## underdense amorphous InGaZnO4 of density 5.24 g/cm³, Ga atom (bonded to 5 O; 3.75 Å from the defect) at interstitial H (charge -1; as H on metal; nearest metals Zn at 1.7 Å, Zn at 1.8 Å, Zn at 3.5 Å, Ga at 3.6 Å and In at 3.7 Å)
HSE06 on r²SCAN geometries results
remark: such values missed their lab check; a learned potential made the glass; usually not the lowest form at this charge; includes a lasting rearrangement of the glass
nuclear quadrupole coupling constant C_Q of ⁷¹Ga: -5.5 MHz